First-principles data

Q: What does r2SCAN+rVV10 give for FeNiP4 (P21/c) (no spin)?
A: The cell volume per atom is 13.2 Å^3/atom.

Q: What does r2SCAN give for CuAl2SiP3Se (Pmn21)?
A: The net magnetization is 0.00 μ_B/atom.

Task: estimate the HSE06 result for YInTe₂ (No. 166).
Answer: computed smallest valence-to-conduction band separation at the same k-point 1.29 eV

Task: estimate the r2SCAN result for Na₂Sr(CO₃)₂ (No. 148).
Answer: cell volume per atom 12.8 Å^3/atom

Q: What does r2SCAN, from the Fermi surface give for TiCo3 (I4/mmm)?
A: The average Drude plasma frequency is 4.67 eV.

Task: estimate the r2SCAN result for ScZr₃Cd₄ (No. 229).
Answer: net magnetization 0.11 μ_B/atom

Q: What does HSE06 give for Ti₁₇O₂₄S₁₀ (No. 5)?
A: The computed smallest valence-to-conduction band separation at the same k-point is 1.46 eV.

Task: estimate the r2SCAN+rVV10 result for NaIn₂Cl₃ (No. 65).
Answer: electron band mass 0.37 m_0

Task: estimate the r2SCAN+rVV10, at 0 K, by one route result for Sb2As2Se5I2 (C2).
Answer: spontaneous polarization 53.6 μC/cm2

Q: What does r2SCAN give for TlAcSe2 (R-3m)?
A: The high-frequency relative permittivity is 6.44, the wavenumber of the lowest optical phonon at the Γ point is 36 cm-1 and the highest vibrational frequency is 171 cm-1.

Task: estimate the r2SCAN, from the optical spectrum result for NbSe2 (P63/mmc) (wavelength: 633, thickness: 200).
Answer: Drude plasma energy ħω_p 2.75 eV

Task: estimate the r2SCAN result for YbCoGa₅ (No. 123).
Answer: net magnetization 0.00 μ_B/atom

Task: estimate the r2SCAN+rVV10 result for BaAuSeF (No. 67).
Answer: cell volume per atom 23.1 Å^3/atom

Q: What does r2SCAN, of the electrons alone, at long wavelengths give for perovskite potassium zinc fluoride (No. 221)?
A: The optical birefringence is 0.000 and the optical index n is 1.509.
As measured, it has a refractive index of 1.53 (at 589 nm).

Task: estimate the r2SCAN result for HgB2S4 (P-1).
Answer: high-frequency relative permittivity 4.66

Q: What does r2SCAN give for Gd₂Mo₂C₂N (No. 12)?
A: The largest local moment is 6.94 Bohr magnetons, the saturation magnetization is 0.00 T, the abs(P(E_F)) is 0.0 % and the magnetic energy difference ΔE = E_other − E_FM (lowest-energy other order) is -4 meV per magnetic atom.

Q: What does r2SCAN+U give for KCoO₂ (No. 166)?
A: The computed smallest valence-to-conduction band separation at the same k-point is 2.90 eV.

Task: estimate the r2SCAN result for ThIrSb (No. 216).
Answer: mass per unit volume 11.86 g/cm^3, decomposition energy (negative if stable) -49 meV per atom and E_coh 6.26 eV atom⁻¹

Q: What does the Bethe-Salpeter equation (on r2SCAN's bands) give for Cs₃AuTe₂ (No. 167)?
A: The E_b^BSE (lowest singlet exciton) is 0.537 eV and the E(S_1) − E(T_1) is 237.3 meV.

Q: What does r2SCAN, of the electrons alone, at long wavelengths give for thallium perrhenate (No. 62)?
A: The optical index n is 1.845 and the optical birefringence is 0.032.

Q: What does PBE give for Na₃Ag₃Sb₂ (No. 166)?
A: The cell volume per atom is 26.5 Å^3/atom.

Q: What does r2SCAN+rVV10 give for CsAsO2 (C2/c)?
A: The net magnetization is 0.00 μ_B/atom.

Task: estimate the PBEsol result for PaCo₃B₂ (No. 191).
Answer: net magnetization 0.00 μ_B/atom

Q: What does the Bethe-Salpeter equation (on r2SCAN's bands) give for rock-salt barium selenide (No. 225)?
A: The E_b^BSE (lowest singlet exciton) is 0.249 eV, the energy of the first bright exciton relative to the lowest singlet exciton is 15 meV, the splitting between the lowest singlet and the first non-dark singlet is 15 meV, the total oscillator strength density of the lowest-lying bright exciton is 1.92 per nm³, the lowest bright exciton oscillator strength for optimally polarised light is 1.9 per nm³ and the E(S_1) − E(T_1) is 38.7 meV.